Relaxed structures from a DFT study of Co substituting for Al at the Σ9 (221)[1-10] symmetric tilt grain boundary in CsCl-type NiAl

They can include metastable forms and reference structures, such as a clean host or a free molecule. Learned potentials proposed many of the starting structures, and made any amorphous part.

A periodic cell (Al83CoNi84, net moment 2.2 μB), relaxed in r2SCAN with the first 21 atoms held:
168
Lattice="6.075 6.075 0 -6.075 6.075 0 0 0 27.7289" pbc="T T T"
Al -4.05 4.291 0.31
Al 0 4.291 0.31
Al 4.05 4.291 0.31
Ni 0 2.107 1.282
Ni -4.05 6.519 1.345
Ni 0 6.519 1.345
Ni 4.05 6.519 1.345
Ni -2.025 8.182 1.282
Ni 2.025 8.182 1.282
Ni -2.025 4.365 26.165
Ni 2.025 4.366 26.165
Ni 0 10.44 26.165
Ni -4.05 5.968 26.339
Ni 0 5.968 26.339
Ni 4.05 5.968 26.339
Al -2.025 2.268 27.45
Al 2.025 2.268 27.45
Al 0 8.343 27.45
Al 0 0.327 27.491
Al -2.025 6.402 27.491
Al 2.025 6.402 27.491
Al -2.026 5.584 2.286
Al 2.025 5.584 2.286
Al 0 11.658 2.288
Al -2.025 2.733 2.747
Al 2.023 2.733 2.747
Ni -4.052 4.201 2.743
Ni -0.002 4.203 2.741
Ni 4.047 4.201 2.743
Al -0.001 8.808 2.748
Ni -0.001 1.585 3.666
Ni -2.028 7.663 3.665
Ni 2.025 7.663 3.665
Al -4.051 6.257 4.014
Al -0.001 6.26 4.012
Al 4.049 6.257 4.014
Ni -2.026 4.808 4.537
Ni 2.022 4.808 4.537
Ni -0.002 10.883 4.543
Al -0.002 3.517 5.043
Al -2.027 9.593 5.046
Al 2.024 9.593 5.046
Ni -2.026 2.16 5.448
Ni 2.021 2.16 5.448
Ni -0.002 8.238 5.449
Al -0.002 0.796 5.966
Al -2.028 6.875 5.961
Al 2.024 6.875 5.961
Ni -4.052 5.535 6.422
Ni -0.001 5.538 6.415
Ni 4.049 5.535 6.421
Al -2.027 4.182 6.919
Al 2.023 4.182 6.919
Al -0.002 10.255 6.935
Ni -0.003 2.826 7.404
Ni -2.031 8.903 7.407
Ni 2.025 8.903 7.407
Al -4.054 7.562 7.855
Al -0.003 7.566 7.85
Al 4.048 7.562 7.854
Ni -0.003 0.134 8.386
Ni -2.03 6.207 8.368
Ni 2.024 6.207 8.368
Al -4.057 4.86 8.806
Al -0.003 4.865 8.792
Al 4.05 4.861 8.806
Ni -2.026 3.543 9.305
Ni 2.02 3.544 9.305
Ni -0.003 9.605 9.346
Al -0.003 2.126 9.784
Al -2.028 8.203 9.774
Al 2.02 8.202 9.774
Ni -4.048 6.855 10.195
Ni -0.004 6.854 10.18
Ni 4.041 6.855 10.194
Al -2.031 5.569 10.883
Al 2.024 5.569 10.883
Al -0.003 11.642 10.893
Ni -4.058 4.101 11.108
Ni -0.002 4.119 11.09
Ni 4.053 4.101 11.109
Al -2.014 2.834 11.656
Al 2.009 2.834 11.655
Al -0.003 8.845 11.741
Ni -2.082 7.745 12.223
Ni 2.078 7.745 12.223
Ni -0.002 1.696 12.298
Ni -4.058 6.139 12.495
Ni 4.054 6.14 12.495
Ni -0.002 6.172 12.48
Al -0.002 3.815 13.576
Al -2.003 5.791 13.645
Al 2 5.791 13.645
Al -1.981 9.815 13.615
Al 1.977 9.814 13.615
Al -0.002 11.808 13.632
Co -0.004 7.954 14.102
Al -4.081 7.853 14.161
Al 4.074 7.854 14.161
Ni -2.037 3.962 15.119
Ni 2.034 3.961 15.119
Ni -4.025 5.64 15.202
Ni -0.002 5.606 15.241
Ni 4.02 5.64 15.203
Ni -0.002 10.089 15.194
Al -0.002 0.492 16.141
Al -2.006 6.647 16.113
Al 2.003 6.647 16.113
Al -0.001 3.358 16.594
Ni -4.06 7.967 16.594
Ni 0 7.989 16.6
Ni 4.059 7.968 16.594
Al -2.031 9.441 16.615
Al 2.028 9.441 16.615
Ni -2.019 4.535 17.488
Ni 2.017 4.536 17.488
Ni -0.001 10.592 17.548
Al -4.045 5.919 17.861
Al -0.002 5.926 17.863
Al 4.042 5.919 17.861
Ni -0.002 1.292 18.387
Ni -2.031 7.365 18.39
Ni 2.027 7.364 18.39
Al -2.027 2.592 18.885
Al 2.023 2.593 18.885
Al -0.002 8.649 18.904
Ni -0.001 3.937 19.287
Ni -2.027 10.013 19.292
Ni 2.025 10.013 19.291
Al -2.027 5.295 19.806
Al 2.023 5.295 19.806
Al -0.002 11.374 19.824
Ni -4.05 6.639 20.265
Ni -0.001 6.628 20.272
Ni 4.047 6.638 20.264
Al -0.002 1.916 20.768
Al -2.026 7.989 20.771
Al 2.022 7.989 20.771
Ni -2.03 3.266 21.254
Ni 2.026 3.266 21.254
Ni -0.002 9.34 21.267
Al -4.052 4.603 21.698
Al -0.002 4.599 21.696
Al 4.048 4.603 21.698
Ni -2.027 5.956 22.219
Ni 2.021 5.956 22.219
Ni -0.003 12.035 22.224
Al -4.051 7.309 22.647
Al 4.046 7.309 22.647
Al -0.002 7.306 22.651
Ni -0.002 2.547 23.161
Ni -2.026 8.622 23.164
Ni 2.022 8.622 23.163
Al -2.027 3.962 23.638
Al 2.024 3.962 23.638
Al -0.002 10.039 23.642
Ni -4.051 5.322 24.017
Ni -0.002 5.317 24.018
Ni 4.046 5.323 24.017
Al -0.001 0.503 24.745
Al -2.025 6.577 24.744
Al 2.022 6.577 24.744
Ni -4.051 8.043 24.957
Ni -0.003 8.043 24.958
Ni 4.046 8.043 24.957
Al -0.001 3.28 25.503
Al -2.026 9.357 25.503
Al 2.024 9.356 25.503

A slab (Al83CoNi84, net moment 2.5 μB), relaxed in r2SCAN with the first 21 atoms held:
168
Lattice="6.075 6.075 0 -6.075 6.075 0 0 0 39.63" pbc="T T F"
Ni -2.024 4.349 16.581
Ni 2.026 4.349 16.581
Ni 0.001 10.424 16.581
Ni -4.049 5.957 16.733
Ni 0.001 5.957 16.733
Ni 4.051 5.957 16.733
Al -2.024 2.251 17.849
Al 2.026 2.251 17.849
Al 0.001 8.326 17.849
Al 0.001 0.313 17.891
Al -2.024 6.388 17.891
Al 2.026 6.388 17.891
Al -4.049 4.27 18.435
Al 0.001 4.27 18.435
Al 4.051 4.27 18.435
Ni 0.001 2.087 19.417
Ni -2.024 8.162 19.417
Ni 2.026 8.162 19.417
Ni -4.049 6.499 19.472
Ni 0.001 6.499 19.472
Ni 4.051 6.499 19.472
Al 0.002 0.61 6.497
Al -2.023 6.685 6.497
Al 2.027 6.685 6.497
Ni -4.047 8.02 7.014
Ni 0.003 8.02 7.014
Ni 4.053 8.02 7.014
Al 0.002 3.304 7.236
Al -2.023 9.379 7.236
Al 2.027 9.379 7.236
Ni -2.023 4.577 7.86
Ni 2.027 4.577 7.86
Ni 0.002 10.652 7.86
Al -4.048 5.936 8.209
Al 0.002 5.936 8.209
Al 4.051 5.936 8.209
Ni 0.002 1.225 8.837
Ni -2.023 7.3 8.837
Ni 2.027 7.3 8.837
Al -2.024 2.574 9.284
Al 2.026 2.574 9.284
Al 0.001 8.649 9.283
Ni 0.002 3.94 9.694
Ni -2.023 10.015 9.694
Ni 2.027 10.015 9.694
Al -2.024 5.277 10.211
Al 2.026 5.277 10.211
Al 0.001 11.352 10.211
Ni -4.049 6.618 10.672
Ni 0.001 6.618 10.672
Ni 4.051 6.618 10.672
Al 0.001 1.907 11.177
Al -2.024 7.982 11.177
Al 2.026 7.982 11.177
Ni -2.024 3.257 11.645
Ni 2.026 3.257 11.645
Ni 0.001 9.332 11.645
Al -4.049 4.591 12.102
Al 0.001 4.591 12.102
Al 4.051 4.591 12.102
Ni -2.025 5.953 12.623
Ni 2.025 5.954 12.623
Ni 0 12.028 12.624
Al -4.05 7.306 13.047
Al 0 7.306 13.047
Al 4.05 7.306 13.047
Ni 0 2.539 13.568
Ni -2.025 8.614 13.568
Ni 2.025 8.614 13.568
Al -2.025 3.953 14.038
Al 2.025 3.953 14.038
Al 0 10.027 14.038
Ni -4.051 5.316 14.409
Ni -0.001 5.316 14.409
Ni 4.049 5.316 14.409
Al 0 0.491 15.147
Al -2.025 6.566 15.147
Al 2.025 6.566 15.147
Ni -4.051 8.033 15.359
Ni -0.001 8.033 15.359
Ni 4.049 8.033 15.359
Al 0.001 3.279 15.898
Al -2.024 9.354 15.898
Al 2.026 9.354 15.898
Al -2.024 5.571 20.412
Al 2.026 5.571 20.412
Al 0.001 11.647 20.413
Al -2.023 2.72 20.874
Al 2.025 2.72 20.874
Ni -4.05 4.189 20.867
Ni 0 4.19 20.867
Ni 4.049 4.19 20.867
Al 0 8.796 20.873
Ni 0 1.575 21.799
Ni -2.026 7.652 21.796
Ni 2.026 7.652 21.796
Al -4.049 6.248 22.137
Al 4.051 6.248 22.137
Al 0.001 6.25 22.134
Ni -2.023 4.8 22.662
Ni 2.024 4.8 22.663
Ni 0.001 10.874 22.664
Al 0.001 3.511 23.167
Al -2.025 9.588 23.166
Al 2.027 9.588 23.166
Ni -2.024 2.151 23.576
Ni 2.024 2.151 23.577
Ni 0 8.231 23.572
Al 0 0.787 24.094
Al -2.025 6.867 24.09
Al 2.026 6.867 24.09
Ni -4.049 5.53 24.541
Ni 0 5.533 24.534
Ni 4.049 5.53 24.541
Al -2.023 4.178 25.044
Al 2.024 4.178 25.044
Al 0 10.254 25.052
Ni 0 2.821 25.519
Ni -2.028 8.904 25.516
Ni 2.028 8.904 25.516
Al -4.051 7.557 25.981
Al 0 7.562 25.974
Al 4.05 7.557 25.981
Ni 0 0.127 26.512
Ni -2.022 6.201 26.496
Ni 2.023 6.2 26.496
Al -4.05 4.862 26.928
Al -0.001 4.864 26.912
Al 4.048 4.862 26.928
Ni -2.02 3.548 27.43
Ni 2.019 3.548 27.431
Ni 0 9.619 27.45
Al -0.001 2.121 27.89
Al -2.025 8.209 27.864
Al 2.023 8.209 27.864
Ni -4.037 6.843 28.329
Ni -0.001 6.849 28.317
Ni 4.035 6.843 28.329
Al -2.022 5.557 29.069
Al 2.022 5.557 29.068
Al 0 11.647 29.051
Ni -4.053 4.111 29.236
Ni 0.001 4.12 29.205
Ni 4.055 4.111 29.237
Al -2.017 2.817 29.766
Al 2.017 2.817 29.766
Al 0 8.865 29.802
Ni -2.052 7.738 30.26
Ni 2.052 7.738 30.261
Ni 0 1.684 30.368
Ni -4.038 6.161 30.642
Ni 0.001 6.158 30.624
Ni 4.04 6.162 30.642
Al 0.001 3.803 31.636
Al -1.988 9.727 31.698
Al 1.988 9.728 31.698
Al 0.001 11.971 31.893
Al -1.982 6.18 32.038
Al 1.984 6.178 32.037
Co 0 7.973 32.136
Al -4.173 7.873 32.321
Al 4.171 7.873 32.321
Ni -2.032 4.035 33.015
Ni 2.032 4.034 33.017
Ni -4.04 5.532 33.081
Ni 0.001 5.546 33.134
Ni 4.041 5.531 33.081
Ni 0 10.095 33.183

A slab (Al83CoNi84, net moment 2.3 μB), relaxed in r2SCAN with the first 21 atoms held:
168
Lattice="6.075 6.075 0 -6.075 6.075 0 0 0 39.63" pbc="T T F"
Ni -2.024 4.349 16.581
Ni 2.026 4.349 16.581
Ni 0.001 10.424 16.581
Ni -4.049 5.957 16.733
Ni 0.001 5.957 16.733
Ni 4.051 5.957 16.733
Al -2.024 2.251 17.849
Al 2.026 2.251 17.849
Al 0.001 8.326 17.849
Al 0.001 0.313 17.891
Al -2.024 6.388 17.891
Al 2.026 6.388 17.891
Al -4.049 4.27 18.435
Al 0.001 4.27 18.435
Al 4.051 4.27 18.435
Ni 0.001 2.087 19.417
Ni -2.024 8.162 19.417
Ni 2.026 8.162 19.417
Ni -4.049 6.499 19.472
Ni 0.001 6.499 19.472
Ni 4.051 6.499 19.472
Al 2.025 6.696 6.502
Al 0.098 0.568 6.581
Al -2.124 6.641 6.581
Ni -0.019 7.999 7.02
Ni 4.068 7.998 7.019
Ni -4.05 8.061 7.043
Al -0.007 3.307 7.247
Al -2.019 9.382 7.247
Al 2.024 9.381 7.241
Ni -2.033 4.535 7.856
Ni 2.025 4.579 7.859
Ni 0.007 10.611 7.856
Co -4.05 5.921 8.183
Al -0.014 5.924 8.216
Al 4.062 5.925 8.216
Ni 2.024 7.276 8.841
Ni 0.009 1.254 8.868
Ni -2.035 7.329 8.868
Al -2.025 2.552 9.288
Al 2.024 2.583 9.298
Al -0.002 8.628 9.289
Ni -0.013 3.939 9.715
Ni -2.015 10.014 9.716
Ni 2.024 9.981 9.694
Al -2.059 5.278 10.178
Al 2.023 5.268 10.216
Al 0.031 11.353 10.179
Ni -4.05 6.629 10.651
Ni -0.013 6.599 10.677
Ni 4.061 6.599 10.676
Al -0.003 1.909 11.193
Al -2.024 7.984 11.193
Al 2.024 7.97 11.177
Ni -2.033 3.261 11.64
Ni 0.007 9.336 11.641
Ni 2.024 3.258 11.657
Al -4.051 4.594 12.097
Al -0.007 4.589 12.108
Al 4.055 4.589 12.109
Ni -2.028 5.949 12.616
Ni 2.024 5.951 12.627
Ni 0.001 12.024 12.616
Al -4.05 7.302 13.041
Al -0.001 7.305 13.049
Al 4.05 7.305 13.048
Ni 0 2.541 13.573
Ni -2.025 8.615 13.573
Ni 2.024 8.615 13.565
Al -2.026 3.953 14.038
Al 2.025 3.953 14.042
Al 0 10.028 14.038
Ni -4.051 5.318 14.408
Ni -0.001 5.315 14.412
Ni 4.048 5.315 14.413
Al -0.001 0.49 15.144
Al -2.025 6.566 15.144
Al 2.025 6.567 15.147
Ni -4.051 8.029 15.358
Ni -0.001 8.034 15.359
Ni 4.049 8.033 15.359
Al 0 3.277 15.901
Al -2.024 9.352 15.901
Al 2.026 9.353 15.897
Al -2.024 5.571 20.412
Al 2.026 5.57 20.412
Al 0.001 11.645 20.412
Al -2.025 2.72 20.874
Al 2.025 2.72 20.874
Ni -4.051 4.188 20.867
Ni -0.001 4.189 20.867
Ni 4.049 4.189 20.867
Al 0 8.795 20.874
Ni -0.001 1.576 21.796
Ni -2.026 7.651 21.796
Ni 2.025 7.651 21.797
Al -4.05 6.248 22.136
Al 0 6.248 22.136
Al 4.05 6.248 22.136
Ni -2.025 4.798 22.662
Ni 2.025 4.798 22.662
Ni 0 10.872 22.662
Al 0 3.51 23.168
Al -2.025 9.585 23.168
Al 2.025 9.585 23.168
Ni -2.025 2.152 23.574
Ni 2.024 2.151 23.573
Ni -0.001 8.226 23.573
Al -0.001 0.79 24.09
Al -2.026 6.865 24.09
Al 2.024 6.865 24.09
Ni -4.051 5.53 24.538
Ni -0.001 5.53 24.538
Ni 4.049 5.53 24.538
Al -2.026 4.177 25.044
Al 2.024 4.177 25.044
Al -0.001 10.252 25.044
Ni -0.001 2.823 25.522
Ni -2.026 8.898 25.523
Ni 2.024 8.898 25.523
Al -4.052 7.559 25.977
Al -0.002 7.559 25.977
Al 4.048 7.559 25.977
Ni -0.001 0.126 26.499
Ni -2.026 6.201 26.499
Ni 2.024 6.201 26.499
Al -4.052 4.856 26.919
Al -0.002 4.856 26.919
Al 4.048 4.856 26.919
Ni -2.027 3.548 27.432
Ni 2.023 3.548 27.432
Ni -0.002 9.623 27.432
Al -0.003 2.122 27.89
Al -2.028 8.197 27.89
Al 2.022 8.197 27.89
Ni -4.052 6.828 28.304
Ni -0.002 6.828 28.304
Ni 4.048 6.828 28.304
Al -2.027 5.578 29.068
Al 2.023 5.578 29.068
Al -0.002 11.653 29.068
Ni -4.051 4.117 29.227
Ni -0.001 4.117 29.227
Ni 4.049 4.117 29.227
Al -2.027 2.797 29.747
Al 2.023 2.797 29.747
Al -0.002 8.872 29.747
Ni -0.002 1.709 30.372
Ni -2.027 7.784 30.372
Ni 2.023 7.784 30.372
Ni -4.051 6.186 30.623
Ni -0.001 6.186 30.623
Ni 4.049 6.186 30.623
Al -0.001 3.773 31.683
Al -2.026 9.848 31.683
Al 2.024 9.848 31.684
Al -2.026 5.977 31.944
Al 2.024 5.977 31.944
Al -0.001 12.052 31.944
Al -4.052 7.882 32.301
Al -0.002 7.882 32.301
Al 4.048 7.882 32.301
Ni -2.027 4.001 33.119
Ni 2.023 4.001 33.119
Ni -4.05 5.575 33.133
Ni 0 5.575 33.133
Ni 4.05 5.575 33.133
Ni -0.002 10.076 33.119

A slab (Al83CoNi84, net moment 2.6 μB), relaxed in r2SCAN with the first 21 atoms held:
168
Lattice="6.075 6.075 0 -6.075 6.075 0 0 0 39.63" pbc="T T F"
Ni -2.024 4.349 16.581
Ni 2.026 4.349 16.581
Ni 0.001 10.424 16.581
Ni -4.049 5.957 16.733
Ni 0.001 5.957 16.733
Ni 4.051 5.957 16.733
Al -2.024 2.251 17.849
Al 2.026 2.251 17.849
Al 0.001 8.326 17.849
Al 0.001 0.313 17.891
Al -2.024 6.388 17.891
Al 2.026 6.388 17.891
Al -4.049 4.27 18.435
Al 0.001 4.27 18.435
Al 4.051 4.27 18.435
Ni 0.001 2.087 19.417
Ni -2.024 8.162 19.417
Ni 2.026 8.162 19.417
Ni -4.049 6.499 19.472
Ni 0.001 6.499 19.472
Ni 4.051 6.499 19.472
Al 0 0.579 6.516
Al -2.017 6.684 6.494
Al 2.017 6.683 6.495
Ni -4.053 8.013 7.017
Ni 4.052 8.013 7.017
Ni 0 8.004 7.066
Al -0.001 3.291 7.24
Al -2.029 9.367 7.258
Al 2.028 9.366 7.259
Ni -2.024 4.571 7.862
Ni 2.023 4.57 7.862
Ni 0 10.636 7.877
Al -4.043 5.935 8.216
Al -0.001 5.918 8.224
Al 4.041 5.935 8.217
Ni 0 1.219 8.849
Ni -2.008 7.292 8.831
Ni 2.007 7.292 8.831
Al -2.027 2.567 9.285
Al 2.025 2.567 9.285
Co -0.001 8.653 9.309
Ni -0.001 3.931 9.701
Ni -2.017 10.005 9.696
Ni 2.015 10.005 9.697
Al -2.038 5.263 10.211
Al 2.035 5.263 10.211
Al -0.001 11.334 10.218
Ni -4.052 6.614 10.674
Ni -0.001 6.604 10.667
Ni 4.051 6.614 10.674
Al -0.001 1.9 11.183
Al -2.014 7.978 11.168
Al 2.013 7.978 11.168
Ni -2.03 3.25 11.645
Ni 2.029 3.249 11.645
Ni 0.001 9.324 11.661
Al -4.05 4.589 12.108
Al 0 4.588 12.101
Al 4.05 4.589 12.107
Ni -2.023 5.951 12.619
Ni 2.021 5.952 12.62
Ni 0 12.028 12.629
Al -4.047 7.303 13.049
Al 4.047 7.302 13.049
Al 0 7.297 13.054
Ni 0 2.538 13.57
Ni -2.022 8.612 13.564
Ni 2.022 8.611 13.564
Al -2.026 3.95 14.037
Al 2.026 3.95 14.037
Al 0 10.024 14.036
Ni -4.051 5.313 14.414
Ni 0 5.308 14.414
Ni 4.049 5.313 14.414
Al 0 0.49 15.146
Al -2.025 6.564 15.145
Al 2.025 6.564 15.146
Ni -4.049 8.032 15.359
Ni 0 8.031 15.363
Ni 4.048 8.032 15.359
Al 0.001 3.273 15.901
Al -2.024 9.352 15.898
Al 2.025 9.351 15.898
Al -2.025 5.571 20.412
Al 2.025 5.571 20.412
Al 0 11.645 20.412
Al -2.026 2.72 20.874
Al 2.024 2.72 20.874
Ni -4.052 4.189 20.867
Ni -0.001 4.189 20.867
Ni 4.049 4.189 20.867
Al -0.001 8.794 20.873
Ni -0.002 1.575 21.797
Ni -2.027 7.651 21.797
Ni 2.023 7.651 21.797
Al -4.051 6.248 22.136
Al -0.001 6.247 22.136
Al 4.049 6.248 22.136
Ni -2.027 4.797 22.662
Ni 2.023 4.797 22.662
Ni -0.002 10.872 22.662
Al -0.002 3.509 23.168
Al -2.027 9.585 23.168
Al 2.023 9.585 23.168
Ni -2.028 2.151 23.574
Ni 2.022 2.151 23.574
Ni -0.003 8.226 23.573
Al -0.003 0.789 24.09
Al -2.028 6.864 24.09
Al 2.022 6.864 24.09
Ni -4.054 5.53 24.538
Ni -0.004 5.53 24.539
Ni 4.046 5.53 24.538
Al -2.029 4.176 25.045
Al 2.021 4.176 25.045
Al -0.004 10.251 25.044
Ni -0.005 2.822 25.523
Ni -2.03 8.897 25.523
Ni 2.02 8.897 25.523
Al -4.056 7.558 25.977
Al -0.006 7.558 25.977
Al 4.044 7.558 25.977
Ni -0.006 0.125 26.499
Ni -2.031 6.2 26.5
Ni 2.019 6.2 26.499
Al -4.057 4.855 26.919
Al -0.007 4.855 26.919
Al 4.043 4.855 26.919
Ni -2.032 3.547 27.432
Ni 2.018 3.547 27.432
Ni -0.007 9.622 27.432
Al -0.008 2.121 27.89
Al -2.033 8.196 27.89
Al 2.017 8.196 27.89
Ni -4.057 6.827 28.304
Ni -0.008 6.827 28.305
Ni 4.042 6.827 28.304
Al -2.033 5.577 29.068
Al 2.017 5.577 29.068
Al -0.008 11.652 29.068
Ni -4.056 4.116 29.227
Ni -0.006 4.115 29.227
Ni 4.043 4.116 29.227
Al -2.033 2.796 29.747
Al 2.018 2.796 29.747
Al -0.008 8.872 29.747
Ni -0.008 1.708 30.372
Ni -2.032 7.783 30.372
Ni 2.017 7.783 30.372
Ni -4.057 6.185 30.623
Ni -0.007 6.184 30.623
Ni 4.043 6.185 30.623
Al -0.008 3.771 31.684
Al -2.033 9.847 31.683
Al 2.017 9.846 31.683
Al -2.032 5.976 31.944
Al 2.018 5.976 31.944
Al -0.007 12.051 31.944
Al -4.058 7.881 32.302
Al -0.008 7.881 32.301
Al 4.042 7.881 32.302
Ni -2.033 3.999 33.119
Ni 2.017 3.999 33.12
Ni -4.057 5.573 33.133
Ni -0.007 5.573 33.133
Ni 4.043 5.573 33.133
Ni -0.008 10.074 33.119

A slab (Al83CoNi84, net moment 3.1 μB), relaxed in r2SCAN with the first 21 atoms held:
168
Lattice="6.075 6.075 0 -6.075 6.075 0 0 0 39.63" pbc="T T F"
Ni -2.024 4.349 16.581
Ni 2.026 4.349 16.581
Ni 0.001 10.424 16.581
Ni -4.049 5.957 16.733
Ni 0.001 5.957 16.733
Ni 4.051 5.957 16.733
Al -2.024 2.251 17.849
Al 2.026 2.251 17.849
Al 0.001 8.326 17.849
Al 0.001 0.313 17.891
Al -2.024 6.388 17.891
Al 2.026 6.388 17.891
Al -4.049 4.27 18.435
Al 0.001 4.27 18.435
Al 4.051 4.27 18.435
Ni 0.001 2.087 19.417
Ni -2.024 8.162 19.417
Ni 2.026 8.162 19.417
Ni -4.049 6.499 19.472
Ni 0.001 6.499 19.472
Ni 4.051 6.499 19.472
Al 0.002 0.61 6.497
Al -2.022 6.685 6.497
Al 2.028 6.685 6.497
Ni -4.047 8.02 7.014
Ni 0.003 8.02 7.014
Ni 4.053 8.02 7.014
Al 0.002 3.304 7.236
Al -2.023 9.379 7.236
Al 2.027 9.379 7.236
Ni -2.023 4.577 7.861
Ni 2.027 4.577 7.86
Ni 0.002 10.652 7.861
Al -4.048 5.936 8.209
Al 0.002 5.936 8.209
Al 4.051 5.935 8.209
Ni 0.002 1.224 8.837
Ni -2.023 7.299 8.837
Ni 2.027 7.3 8.837
Al -2.024 2.574 9.284
Al 2.026 2.574 9.283
Al 0.001 8.649 9.283
Ni 0.001 3.94 9.694
Ni -2.024 10.015 9.694
Ni 2.026 10.015 9.694
Al -2.024 5.277 10.211
Al 2.026 5.277 10.21
Al 0.001 11.352 10.211
Ni -4.049 6.618 10.672
Ni 0.001 6.618 10.672
Ni 4.051 6.618 10.672
Al 0.001 1.907 11.177
Al -2.024 7.981 11.177
Al 2.026 7.981 11.177
Ni -2.025 3.257 11.645
Ni 2.025 3.257 11.645
Ni 0 9.332 11.645
Al -4.05 4.59 12.102
Al 0.001 4.59 12.102
Al 4.05 4.59 12.102
Ni -2.026 5.953 12.624
Ni 2.025 5.953 12.623
Ni -0.001 12.028 12.624
Al -4.05 7.306 13.047
Al 0 7.306 13.047
Al 4.05 7.306 13.047
Ni 0 2.539 13.568
Ni -2.025 8.614 13.568
Ni 2.025 8.614 13.568
Al -2.025 3.952 14.038
Al 2.025 3.953 14.038
Al 0 10.027 14.038
Ni -4.051 5.316 14.409
Ni -0.001 5.316 14.409
Ni 4.049 5.316 14.409
Al 0 0.491 15.147
Al -2.025 6.566 15.147
Al 2.025 6.566 15.147
Ni -4.051 8.033 15.359
Ni -0.001 8.033 15.359
Ni 4.049 8.033 15.359
Al 0.001 3.279 15.898
Al -2.024 9.354 15.898
Al 2.026 9.354 15.898
Al -2.024 5.571 20.412
Al 2.026 5.571 20.412
Al 0.001 11.646 20.412
Al -2.024 2.721 20.874
Al 2.024 2.721 20.874
Ni -4.05 4.189 20.867
Ni -0.001 4.19 20.868
Ni 4.049 4.189 20.867
Al 0 8.796 20.873
Ni 0 1.576 21.798
Ni -2.027 7.652 21.796
Ni 2.026 7.652 21.796
Al -4.05 6.248 22.137
Al 4.05 6.248 22.137
Al 0 6.25 22.135
Ni -2.023 4.8 22.664
Ni 2.023 4.8 22.663
Ni 0 10.872 22.661
Al 0 3.51 23.169
Al -2.027 9.587 23.167
Al 2.027 9.587 23.167
Ni -2.023 2.151 23.576
Ni 2.022 2.151 23.576
Ni 0 8.231 23.571
Al 0 0.786 24.092
Al -2.025 6.868 24.089
Al 2.024 6.867 24.09
Ni -4.048 5.53 24.54
Ni -0.001 5.534 24.538
Ni 4.046 5.53 24.54
Al -2.023 4.176 25.046
Al 2.022 4.176 25.046
Al -0.001 10.255 25.045
Ni -0.001 2.816 25.523
Ni -2.029 8.903 25.52
Ni 2.027 8.903 25.52
Al -4.05 7.556 25.979
Al -0.001 7.566 25.975
Al 4.047 7.556 25.979
Ni -0.001 0.125 26.508
Ni -2.018 6.202 26.495
Ni 2.016 6.202 26.495
Al -4.047 4.86 26.922
Al -0.002 4.853 26.915
Al 4.043 4.86 26.922
Ni -2.024 3.542 27.436
Ni 2.02 3.542 27.436
Ni -0.002 9.639 27.433
Al -0.002 2.119 27.896
Al -2.025 8.202 27.879
Al 2.02 8.202 27.879
Ni -4.051 6.834 28.31
Ni -0.002 6.826 28.303
Ni 4.046 6.834 28.311
Al -2.024 5.573 29.067
Al 2.02 5.573 29.068
Al -0.002 11.652 29.091
Ni -4.048 4.118 29.23
Ni 0 4.114 29.215
Ni 4.047 4.117 29.23
Al -0.001 8.879 29.738
Al -2.031 2.798 29.764
Al 2.028 2.798 29.764
Ni -2.01 7.774 30.335
Ni 2.007 7.774 30.336
Ni -0.002 1.719 30.387
Ni -4.045 6.189 30.627
Ni -0.001 6.183 30.627
Ni 4.043 6.188 30.627
Al -0.001 3.83 31.649
Al -2.049 9.814 31.677
Al 2.046 9.814 31.677
Co -0.001 11.988 31.871
Al -2.042 6.023 31.966
Al 2.039 6.022 31.967
Al -4.266 7.848 32.329
Al 4.261 7.848 32.329
Al -0.002 7.883 32.297
Ni -2.011 3.996 33.084
Ni 2.008 3.995 33.084
Ni -4.067 5.551 33.101
Ni -0.002 5.6 33.133
Ni 4.066 5.552 33.1
Ni -0.002 10.069 33.079
